First-principles data

Li6PO5I in F-43m | SOGGA (remark: doubtful) | directionally averaged hole effective mass (harmonic mean) 3.061 m₀
Cd3HgSTe3 in R3m | r2SCAN (remark: doubtful: the gap is so narrow that the bands may be inverted) | directionally averaged hole effective mass (harmonic mean) 0.095 m₀
Cs3Bi3Te2SSe3 in Cm | rMS-RPBEl (remark: doubtful) | directionally averaged hole effective mass (harmonic mean) 0.870 m₀
CsRb2Au3 in P4/mmm | TASK | directionally averaged hole effective mass (harmonic mean) 0.293 m₀